With r2SCAN meta-GGA, we obtain for Al2ZnGeN4 (I-42m, tetragonal) a ρ of 4.73 g cm⁻³, a decomposition energy (negative if stable) of 9 meV per atom and a cohesive energy of 4.93 eV/atom.
With rev-vdW-DF2, we obtain for HfSe2S (P-1, triclinic) a ρ of 6.90 g cm⁻³ and a decomposition energy (negative if stable) of -10 meV per atom.